Calculations on rock-salt barium telluride (space group Fm-3m, cubic) (-4.5% strain along [111], no Poisson relaxation) with DFT-PBEsol yield a total energy per atom referenced to zero strain of 12.74 meV per atom and a uniaxial stress (+ tensile, − compressive) of -2.158 GPa.

Calculations on the hafnium zirconium nitride HfZr2N3 (space group Cmcm, orthorhombic) (-1% equibiaxial strain in (001)) with PET-OMAD-S (machine-learned potential) yield a total energy per atom referenced to zero strain of 4.714 meV per atom and a ⟨σ_∥⟩ (tension positive) of -6.650 GPa.

With rev-vdW-DF2, we obtain for HfSSe (space group P2/m, monoclinic) (uniaxially strained by +1% along [001]) a total energy per atom referenced to zero strain of 0.931 meV per atom and a uniaxial stress (+ tensile, − compressive) of 1.242 GPa.

With DFT-r2SCAN, we obtain for BST50 (space group P4/mmm, tetragonal) (applied [110]–[001] shear of +3%) a total energy per atom referenced to zero strain of 3.845 meV per atom and a τ of 3.475 GPa.

Calculations on GaIn3PAs3 (space group R3m, rhombohedral) (uniaxially strained by -1.5% along [11-20]) with GFN1-xTB (tight binding) yield a total energy per atom referenced to zero strain of 0.977 meV per atom and a uniaxial stress (+ tensile, − compressive) of -0.803 GPa.

With MEAM (force field), we obtain for hcp lithium (space group P63/mmc, hexagonal) (+1.2% equibiaxial strain in (11-20)) a total energy per atom referenced to zero strain of 0.426 meV per atom and a ⟨σ_∥⟩ (tension positive) of 0.270 GPa.

With PET-MAD-S 1.6+D3(BJ) (machine-learned potential), we obtain for 3R-molybdenum disulfide (-0.5% equibiaxial strain in (0001)) a total energy per atom referenced to zero strain of 0.854 meV per atom and a ⟨σ_∥⟩ (tension positive) of -1.583 GPa.

Calculations on the tantalum niobium tungsten carbide TaNbWC3 (space group P3m1, trigonal) (uniaxially strained by -0.75% along [0001]) with DFT-PBEsol yield a total energy per atom referenced to zero strain of 0.802 meV per atom and a uniaxial stress (+ tensile, − compressive) of -3.123 GPa.

With DFT-PBEsol, we obtain for lithium zinc thiophosphate (space group I-4, tetragonal) (-4.5% equibiaxial strain in (001)) a total energy per atom referenced to zero strain of 8.494 meV per atom and a ⟨σ_∥⟩ (tension positive) of -1.412 GPa.

With PET-MAD-S 1.6 (machine-learned potential), we obtain for NbMo2CN2 (space group Pm, monoclinic) (-1.2% equibiaxial strain in (001)) a total energy per atom referenced to zero strain of 4.796 meV per atom and a ⟨σ_∥⟩ (tension positive) of -5.736 GPa.

Calculations on SnGeSb4Se8 (space group Cm, monoclinic) (-3% equibiaxial strain in (010)) with DFT-r2SCAN (remark: doubtful: the cells may differ in a second way, such as a distortion that only some of them made, so their differences needn't come from the stated change) yield a total energy per atom referenced to zero strain of 8.563 meV per atom and a ⟨σ_∥⟩ (tension positive) of -1.173 GPa.

Calculations on chalcopyrite CdGeP2 (space group I-42d) (-0.75% uniaxial strain along [100]) with DFT-PBEsol yield a total energy per atom referenced to zero strain of 0.286 meV per atom and a uniaxial stress (+ tensile, − compressive) of -0.516 GPa.

Calculations on the zirconium molybdenum nitride ZrMoN2 (space group P-3m1, trigonal) (+1% equibiaxial strain in (0001)) with DFT-PBE yield a total energy per atom referenced to zero strain of 3.435 meV per atom and a ⟨σ_∥⟩ (tension positive) of 4.799 GPa.

Calculations on ordered Sn0.25Si0.25Ge0.5 (space group C2/m, monoclinic) (+2% equibiaxial strain in (001)) with GFN1-xTB (tight binding) yield a total energy per atom referenced to zero strain of 6.716 meV per atom and a ⟨σ_∥⟩ (tension positive) of 2.047 GPa.

Calculations on strontium titanate (space group P4/mbm, tetragonal) (+0.8% equibiaxial strain in (110)) with rigid-ion Morse (force field) yield a total energy per atom referenced to zero strain of 1.192 meV per atom and a ⟨σ_∥⟩ (tension positive) of 1.964 GPa.

With DFT (LDA), we obtain for InAgAsI (space group R3m, rhombohedral) (-4.5% (11-20) biaxial strain, out-of-plane dimension fixed) a total energy per atom referenced to zero strain of 46.08 meV per atom and a ⟨σ_∥⟩ (tension positive) of -6.049 GPa.